## AuCsPSeS2 (space group #12)
r2SCAN+rVV10 results
volume: 27.8 Å³ per atom

## CdAgCsO2 (space group #67)
r2SCAN meta-GGA results
volume: 21.2 Å³ per atom